Calculated properties

DFT-r2SCAN run on CdGe2Sn3Se6 [C2/m, No. 12] (remark: doubtful: the cell and its end members may not have kept one structure) finished: excess enthalpy over a mechanical mixture of P4/mmm CdSnSe2 and P4/mmm GeSnSe2 = 3.806 meV atom⁻¹
DFT-r2SCAN run on Cd2GeSn3Se6 [C2/m, No. 12] (remark: doubtful: the cell and its end members may not have kept one structure) finished: excess enthalpy over a mechanical mixture of P4/mmm CdSnSe2 and P4/mmm GeSnSe2 = 5.843 meV atom⁻¹